DFT results

crystal	case	method	remark	E<sub>B</sub>(O 1s) (adsorbate-free surface E<sub>vac</sub> = 0, calibrated to one experimental line) [eV]	O 1s core-level shift with respect to the substrate line [eV]	initial-state O 1s chemical shift referenced to the substrate signal [eV]	final-state relaxation term in BE(O 1s) − BE(substrate O 1s) [eV]
α-cristobalite SiO2(101) with 4.9 single silanols per nm²	surface O atom (bonded to H and Si, and to Sr of the adsorbate; 0.1 Å above the adsorbate-free surface's top heavy atom) beside intact adsorbed Sr(C5Me5)2, coverage 0.61 per nm²	r2SCAN ΔSCF on r2SCAN+rVV10 geometries	its lab check passed, but had no case like this; at best metastable, as a reacted form is lower	538.59	0.62	0.32	0.30
hydroxylated monoclinic HfO<sub>2</sub> (-111) facet with 2.3 terminal OH and 2.3 μ-OH groups per nm²	surface O atom (bonded to H and Hf, and to Si of the adsorbate; donating an H bond to O; 0.1 Å below the adsorbate-free surface's top heavy atom) beside intact adsorbed SiBr4, 0.76 nm⁻² coverage	r2SCAN ΔSCF on r2SCAN+rVV10 geometries	its lab check passed, but had no case like this; partly dissociated, with a bond stretched by over 18%; at best metastable, as a reacted form is lower	537.10	1.90	0.81	1.09